Simulation summary

| Compound | Space group | System | Method | Surface formation energy [J m-2] |
|---|---|---|---|---|
| SrAg2SiS4 | #23 | (001) surface plane | r2SCAN meta-GGA | 0.4 |